When gallium-site tantalum (Ta<sub>Ga</sub>) in β-Ga<sub>2</sub>O<sub>3</sub> (on the 4i site with 6 O neighbours at a mean 2.00 Å) is calculated with HSE06 hybrid DFT (remark: a lower state may be missing), the emission linewidth at 300 K for hole capture by the +1 charge state is 0.69 eV.

We ran HSE06 hybrid DFT on Cu on Zr's site in monoclinic ZrO2 (P21/c) (remark: this method missed its lab check on levels) and found that its 300 K emission peak width (FWHM) for capture of a CBM electron by the -1 charge state is 0.75 eV.

When P on N's site in InAl7N8 (Cm) (an ordered alloy, on the 2a site with 4 Al neighbours at a mean 1.94 Å) is calculated with DD-RSH-CAM, the 300 K emission peak width (FWHM) for capture of a CBM electron by the +1 charge state is 0.59 eV.

When hafnium-site vanadium in monoclinic HfO<sub>2</sub> is calculated with DD-RSH-CAM (remark: this method missed its lab check on levels), the 300 K emission peak width (FWHM) for capture of a CBM electron by the 0 charge state is 0.82 eV.

We ran DD-RSH-CAM on molybdenum-site platinum (Pt<sub>Mo</sub>) in 2H-MoS<sub>2</sub> and found that its 300 K emission peak width (FWHM) for capture of a CBM electron by the 0 charge state is 0.21 eV.

When W on Hf's site in HfZrO4 (P21) (an ordered alloy) is calculated with DD-RSH-CAM, the emission linewidth at 300 K for hole capture by the +1 charge state is 0.71 eV.

When Cl on O's site in B-Ta2O5 (C2/c) (on the 4e site with 2 Ta neighbours at a mean 1.91 Å) is calculated with DD-RSH-CAM (remark: this method missed its lab check on levels), the emission linewidth at 300 K for hole capture by the 0 charge state is 0.64 eV.

We ran HSE06 hybrid DFT on arsenic at an interstitial site (As<sub>i</sub>) in 3C-SiC (F-43m) (remark: a lower state may be missing; the guest may have taken a host atom's site; this method missed its lab check on levels) and found that its emission linewidth at 300 K for hole capture by the +1 charge state is 0.54 eV.